First-principles data

PET-MAD-S 1.6 (machine-learned potential) gives InPd₄Bi₃ (space group Imm2, orthorhombic) a G_VRH of 19.86 GPa, a VRH-averaged elastic modulus E of 55.48 GPa, a frequency of the highest optical mode at Γ in the computed cell of 177.1 cm-1, a Poisson's ratio from the Hill-averaged bulk and shear moduli of 0.397, a polycrystalline longitudinal sound velocity of 3.247 km/s and a shear sound speed (polycrystalline) of 1.344 km/s.
PET-OMat-S (machine-learned potential) gives Hf₃TiRh₄Si₄ (space group Pm, monoclinic) a G_VRH of 84.60 GPa, a VRH-averaged elastic modulus E of 220.0 GPa, a frequency of the highest optical mode at Γ in the computed cell of 389.1 cm-1, a mixing energy relative to TiRhSi and HfRhSi in the Pnma structure of 2.934 meV/atom, a Poisson's ratio from the Hill-averaged bulk and shear moduli of 0.300 and a polycrystalline longitudinal sound velocity of 5.485 km/s.
MACE-MPA-0 (machine-learned potential) predicts that Fe4Ni5 (space group I4/mmm) has a G_VRH of 77.75 GPa, a VRH-averaged elastic modulus E of 204.0 GPa, an elastic stiffness constant C11 of 302.1 GPa, an elastic stiffness constant C12 of 85.13 GPa, an elastic stiffness constant C13 of 154.7 GPa and an elastic stiffness constant C33 of 235.4 GPa.
PBEsol predicts that In2GaAl2Sb5 (space group I-4m2) has a G_VRH of 25.44 GPa, a VRH-averaged elastic modulus E of 65.02 GPa, an elastic stiffness constant C11 of 88.01 GPa, an elastic stiffness constant C12 of 21.42 GPa and an elastic stiffness constant C13 of 37.05 GPa.
MACE-MPA-0 (machine-learned potential) predicts that Ba2Sr2Ir2O9 (space group P-3m1) has a G_VRH of 40.64 GPa, a VRH-averaged elastic modulus E of 103.3 GPa, an elastic stiffness constant C11 of 129.7 GPa, an elastic stiffness constant C12 of 50.97 GPa, an elastic stiffness constant C13 of 50.85 GPa and an elastic stiffness constant C33 of 115.0 GPa.
r²SCAN gives zinc blende magnesium selenide a G_VRH of 17.96 GPa, a VRH-averaged elastic modulus E of 48.15 GPa, an elastic stiffness constant C11 of 63.84 GPa, an elastic stiffness constant C12 of 43.71 GPa, an elastic stiffness constant C44 of 26.45 GPa and a Poisson's ratio from the Hill-averaged bulk and shear moduli of 0.341.
MACE-MPA-0 (machine-learned potential) predicts that TaWCr₂ (space group Fm3̄m, cubic) has a G_VRH of 82.70 GPa, a VRH-averaged elastic modulus E of 226.2 GPa, an elastic stiffness constant C11 of 469.3 GPa, an elastic stiffness constant C12 of 191.6 GPa, an elastic stiffness constant C44 of 57.66 GPa and a Poisson's ratio from the Hill-averaged bulk and shear moduli of 0.367.
PET-OMat-S (machine-learned potential) predicts that Pd₂NiPt₃Si₄ (space group Amm2, orthorhombic) has a G_VRH of 35.47 GPa, a VRH-averaged elastic modulus E of 99.71 GPa, a frequency of the highest optical mode at Γ in the computed cell of 410.8 cm-1, a mixing energy relative to PdNi₂Si₂ and PdPt₂Si₂ in the P4/mbm structure of 15.97 meV/atom, a Poisson's ratio from the Hill-averaged bulk and shear moduli of 0.406 and a polycrystalline longitudinal sound velocity of 4.436 km/s.
PET-MAD-S 1.6 (machine-learned potential) gives PtIn₅ (space group I4/mcm, tetragonal) a G_VRH of 20.53 GPa, a VRH-averaged elastic modulus E of 55.66 GPa, an elastic stiffness constant C11 of 94.79 GPa, an elastic stiffness constant C12 of 30.05 GPa, an elastic stiffness constant C13 of 57.95 GPa and an elastic stiffness constant C33 of 118.1 GPa.
LDA gives Cd₂Sn₂PSb₃ (space group C2, monoclinic) a G_VRH of 23.07 GPa, a VRH-averaged elastic modulus E of 60.05 GPa and a Poisson's ratio from the Hill-averaged bulk and shear moduli of 0.301.
PET-OMAD-S (machine-learned potential) gives Sr₂AgZn (space group Amm2, orthorhombic) a G_VRH of 11.80 GPa, a VRH-averaged elastic modulus E of 30.90 GPa, a Poisson's ratio from the Hill-averaged bulk and shear moduli of 0.310, a polycrystalline longitudinal sound velocity of 2.991 km/s, a shear sound speed (polycrystalline) of 1.571 km/s and a Debye temperature ΘD from the average sound velocity of 167.8 K.
PET-MAD-S 1.6 (machine-learned potential) predicts that B₅P₂AsBiSb (space group P1, triclinic) has a G_VRH of 109.9 GPa, a VRH-averaged elastic modulus E of 256.4 GPa, a frequency of the highest optical mode at Γ in the computed cell of 724.0 cm-1, a mixing energy relative to B₅P₂AsSb₂ and B₅P₂AsBi₂ in the P1 structure of 1.010 meV/atom, a Poisson's ratio from the Hill-averaged bulk and shear moduli of 0.167 and a polycrystalline longitudinal sound velocity of 6.823 km/s.
PET-OMat-S (machine-learned potential) predicts that Zn₃Al₂Te₆ (space group R3, rhombohedral) has a G_VRH of 18.30 GPa, a VRH-averaged elastic modulus E of 45.46 GPa, an elastic stiffness constant C11 of 52.14 GPa, an elastic stiffness constant C12 of 18.51 GPa, an elastic stiffness constant C13 of 12.93 GPa and an elastic stiffness constant C33 of 72.78 GPa.
PET-OMAD-S (machine-learned potential) gives NbVC (space group C2/m, monoclinic) (remark: doubtful: the cell is unstable against strain in DFT) a G_VRH of 90.54 GPa, a VRH-averaged elastic modulus E of 236.4 GPa, a Poisson's ratio from the Hill-averaged bulk and shear moduli of 0.306, a polycrystalline longitudinal sound velocity of 6.796 km/s, a shear sound speed (polycrystalline) of 3.596 km/s and a Debye temperature ΘD from the average sound velocity of 518.1 K.
MACE-MPA-0 (machine-learned potential) predicts that HfZrAs₂S₂ (space group Imm2, orthorhombic) has a G_VRH of 61.18 GPa, a VRH-averaged elastic modulus E of 151.5 GPa, a Poisson's ratio from the Hill-averaged bulk and shear moduli of 0.238, a polycrystalline longitudinal sound velocity of 5.071 km/s, a shear sound speed (polycrystalline) of 2.973 km/s and a Debye temperature ΘD from the average sound velocity of 365.6 K.
MACE-MPA-0 (machine-learned potential) predicts that Nb₃WMo₂ (space group Cmmm, orthorhombic) has a G_VRH of 79.87 GPa, a VRH-averaged elastic modulus E of 217.1 GPa, a Poisson's ratio from the Hill-averaged bulk and shear moduli of 0.359, a polycrystalline longitudinal sound velocity of 5.814 km/s, a shear sound speed (polycrystalline) of 2.728 km/s and a Debye temperature ΘD from the average sound velocity of 356.4 K.